Q: What does r2SCAN give for La2CoNiO6 (R-3)?
A: The net moment is 0.30 μB/atom.